Calculated properties

1. benzene adsorbed on Ru(0001), with a quarter layer of O in hcp hollows (2×2), coverage 0.99 per nm², intact: r2SCAN+rVV10 deformation energy of the surface 1.40 eV, deformation energy of the adsorbate 0.71 eV, interaction energy of the deformed adsorbate and surface -3.27 eV, nonlocal dispersion term of the adsorption energy -0.74 eV
2. HCl-induced splitting of TaO(OH)2-OTaO(OH)2 (Ta2O5 model cluster) at its Ta–O bond under aqueous conditions, 3 more waters included explicitly, 1 mol dm⁻³ etchant with its components already associated, metal first takes up the new ligand: ωB97M-V/C-PCM//B3LYP-D4 (remark: this method missed its lab check; the change with temperature is unreliable; rough, as its top isn't a saddle; the metal has fewer neighbors than in many solids, so may react far more easily than its film; the metal may hold too few waters; ωB97M-V's barriers on metals are below measured ones; forms with a further bridge, which can be much lower, were left out) log10 of the Eyring rate per bond in s⁻¹ (80 °C, 1 mol/L of preassociated etchant) 6.4
3. Ca-alloyed RP Sr3Ti2O7 (4 Sr → Ca per 2 f.u.), lowest arrangement found, stress-free, space group Cmc21, the ideal Ruddlesden-Popper cell's axes a ≤ b: LDA (remark: the same calculation in r2SCAN+rVV10 missed its lab check; the cell is polar, so this may be a frozen ferroelectric's response) soft-mode frequency along a 126 cm-1, soft-mode frequency along b 126 cm-1, soft-mode frequency along c 209 cm-1, soft-mode share of the ionic permittivity along a 0.26, soft-mode share of the ionic permittivity along b 0.26, soft-mode share of the ionic permittivity along c 0.28
4. Ta occupying Ru sites at a symmetric tilt boundary in CsCl-type RuAl (Σ = 5, boundary plane (310), tilt axis [001]), number of solute atoms per unit GB area = 1.18 nm⁻²: PBEsol + Landauer transport (remark: the same calculation in r2SCAN missed its lab check on pure metals' clean boundaries; may not be converged) specific resistance added to the clean boundary's 0.080 fΩ m², specific resistance 2.33 fΩ m², mean electron reflection probability 75.3 %, Landauer conductance per area 0.3235 ×10¹⁵ S/m²